First-principles data

[r2SCAN+rVV10 on rev-vdW-DF2 geometries] (111) face of bare iridium, ordered monolayer of the phosphonic acid C11H26NO3P (R-PO(OH)2 → RPO3H* + ½ H2, R = 11-aminoundecyl), grafting density 4.49 molecules/nm², 2 per simulation cell (remark: this kind of calculation missed its lab check; such changes were mostly too negative): work function shift ΔΦ on coating = -2.54 eV
[BEEF-vdW on rev-vdW-DF2 geometries] bare tetragonal SrTiO3(001), TiO2-ended, ordered monolayer of the amine C4H11N (R-NH2 → RNH2*, R = butyl), grafting density 3.3 molecules/nm², 1 per simulation cell (remark: this kind of calculation missed its lab check; such changes were mostly too negative): ΔΦ (vacuum level shift, no band bending) = -2.12 eV
[rev-vdW-DF2] Ge(111), with one H on each top Ge atom, ordered monolayer of the alkyne C10H18 (Ge-H* + R-C≡CH → Ge-CH=CHR*, R = octyl), 3.61 molecules per nm², 1 per cell (remark: this kind of calculation missed its lab check; such changes were mostly too negative): ΔΦ (vacuum level shift, no band bending) = -0.87 eV
[r2SCAN+rVV10 on rev-vdW-DF2 geometries] bare wurtzite ZnO(10-10), ordered monolayer of the carboxylic acid C13H23F3O2 (R-COOH → RCOO* + H*, R = 12,12,12-trifluorododecyl, H* on a surface anion), grafting density 2.98 molecules/nm², 1 per simulation cell (remark: this kind of calculation missed its lab check; such changes were mostly too negative): ΔΦ (vacuum level shift, no band bending) = -0.11 eV